Calculated properties

CaCd4Mg (space group F-43m) | r²SCAN | density 6.03 g/cm³ | energy above competing phases 58 meV/atom | cohesive energy 1.54 eV/atom | states at Fermi level 0.32 per eV per atom
Na4H2O (space group R-3m) | rev-vdW-DF2 | density 1.68 g/cm³